PBEsol gives the (001) surface plane of Cr3S4 [C2/m] (5.2-Å-thick slab) (remark: not the ground state) a mean NN distance of 2.171 Å, an extent of the slab's atomic coordinates along the surface normal of 4.220 Å and a shortest interatomic distance of 2.117 Å.
PBE gives a film with its surfaces parallel to the (110) planes of TiAl (approx. thickness: 8 Å, orientation: {100} (parent cubic basis), substitution: Pt for outermost Al) a mean NN distance of 2.687 Å, a vertical distance between the top and bottom atoms of 6.056 Å and a distance from a substituent to the closest unsubstituted atom of the slab of 2.617 Å.
r2SCAN+rVV10 predicts that a 2D sheet of C [R-3m] (3 layers thick) has a mean NN distance of 1.419 Å, a vertical distance between the top and bottom atoms of 6.960 Å and a mean interlayer spacing ⟨d⟩ of 3.480 Å.
r2SCAN+D3(BJ) predicts that a sheet of gamma-GaSe [R3m] (3 layers) has a mean NN distance of 2.444 Å, a vertical distance between the top and bottom atoms of 20.85 Å and a mean interlayer spacing ⟨d⟩ of 8.050 Å.
r2SCAN predicts that the (11-20) surface plane of MgZnSSe [P3m1] (10.0-Å-thick slab) has a mean NN distance of 2.378 Å, an extent of the slab's atomic coordinates along the surface normal of 8.750 Å and a shortest interatomic distance of 2.240 Å.
PBE+D3(BJ) predicts that a sheet of W2S3Se [Pmn21] (2 layers) has a mean NN distance of 2.428 Å, a vertical distance between the top and bottom atoms of 9.498 Å and a mean interlayer spacing ⟨d⟩ of 6.188 Å.
PBEsol gives the (110) surface of MnFeNi [I4mm] (8.6 Å film) (remark: doubtful) a mean NN distance of 2.418 Å, an extent of the slab's atomic coordinates along the surface normal of 7.526 Å and a shortest interatomic distance of 2.399 Å.
PBE predicts that the (10-10) surface plane of Hf5ZrN6 [P-62m] (9.5-Å-thick slab) has a mean NN distance of 2.186 Å, an extent of the slab's atomic coordinates along the surface normal of 7.772 Å and a shortest interatomic distance of 2.071 Å.
PBEsol predicts that the (001) surface plane of rutile-type WO2 (4.0-Å-thick slab) has a mean NN distance of 1.947 Å, an extent of the slab's atomic coordinates along the surface normal of 2.535 Å and a shortest interatomic distance of 1.942 Å.
PBEsol predicts that the (11-20) surface of AuAg6 [R-3] (3.8 Å film) has a mean NN distance of 2.749 Å, an extent of the slab's atomic coordinates along the surface normal of 2.968 Å and a shortest interatomic distance of 2.728 Å.
PBE gives the (11-20) surface plane of CuPt-ordered Ga0.5Al0.5As (8.1-Å-thick slab) a mean NN distance of 2.468 Å, an extent of the slab's atomic coordinates along the surface normal of 6.624 Å and a shortest interatomic distance of 2.450 Å.
PBEsol predicts that the (100) surface plane of TaPO5 [P4/nmm] (16.2-Å-thick slab) has a mean NN distance of 1.630 Å, an extent of the slab's atomic coordinates along the surface normal of 15.69 Å and a shortest interatomic distance of 1.470 Å.
PBEsol predicts that a film with its surfaces parallel to the (100) planes of Li2VO2F (roughly 9 angstroms thick, using the ordered phase's crystallographic axes, outermost vanadium atoms replaced by manganese) has a mean NN distance of 1.912 Å, a vertical distance between the top and bottom atoms of 7.333 Å and a distance from a substituent to the closest unsubstituted atom of the slab of 1.737 Å.
PBEsol predicts that the (110) surface of Sc2PtZn [Fm-3m] (4.6 Å film) has a mean NN distance of 2.641 Å, an extent of the slab's atomic coordinates along the surface normal of 2.450 Å and a shortest interatomic distance of 2.592 Å.
PBEsol gives the (11-20) surface of In2GaTe2Se [P3m1] (8.4 Å film) a mean NN distance of 2.739 Å, an extent of the slab's atomic coordinates along the surface normal of 7.323 Å and a shortest interatomic distance of 2.427 Å.
LDA gives the (001) surface of FeB-type HfSi [Pnma] (12.9 Å film) a mean NN distance of 2.529 Å, an extent of the slab's atomic coordinates along the surface normal of 11.96 Å and a shortest interatomic distance of 2.393 Å.